Computed values

Calculations on Cs2SbBr5 (I4mm) with r2SCAN+rVV10 yield a shear modulus of elasticity of 7 GPa and a tensile modulus of 18 GPa.

Calculations on Fe15GaGe4 (P4/mmm) with r²SCAN yield a shear modulus of elasticity of 72 GPa and a tensile modulus of 188 GPa.

Calculations on LiY₂Sn₆ (Cmmm) with r²SCAN yield a shear modulus of elasticity of 38 GPa and a tensile modulus of 94 GPa.

With r2SCAN+rVV10, we obtain for Sc2InC (P63/mmc) a shear modulus of elasticity of 63 GPa and a tensile modulus of 154 GPa.

With r2SCAN+rVV10, we obtain for LaMg₂Bi₂ (P3̄m1) a shear modulus of elasticity of 21 GPa and a tensile modulus of 55 GPa.

Calculations on ZnCo₃Fe₈O₁₆ (P4̄m2) with r2SCAN+U yield a shear modulus of elasticity of 73 GPa and a tensile modulus of 192 GPa.

With r²SCAN, we obtain for TaNb₂Ga (Cmmm) a shear modulus of elasticity of 59 GPa and a tensile modulus of 159 GPa.

With r2SCAN+rVV10, we obtain for ordered Cd₀.₆Zn₀.₄Te₀.₂Se₀.₈ (C2) a shear modulus of elasticity of 19 GPa and a tensile modulus of 51 GPa.

With r2SCAN+U, we obtain for SrRuO4 (I41/a) a shear modulus of elasticity of 27 GPa and a tensile modulus of 72 GPa.

With r2SCAN+rVV10, we obtain for Y₄Al₄O₁₁ (P1) a shear modulus of elasticity of 116 GPa and a tensile modulus of 288 GPa.

With r²SCAN, we obtain for MgZn4S5 (P3m1) a shear modulus of elasticity of 31 GPa and a tensile modulus of 81 GPa.

Calculations on SrN₂ (I4/mmm) with r2SCAN+rVV10 yield a shear modulus of elasticity of 40 GPa and a tensile modulus of 102 GPa.